{"formula": "monoclinic K₂AuCuTe₂", "sg": "C2/m, monoclinic", "xc": "LDA", "remark": "doubtful", "mean clamped-ion dielectric constant": 7.016, "n_avg (long-wavelength limit, mean over directions)": 2.649}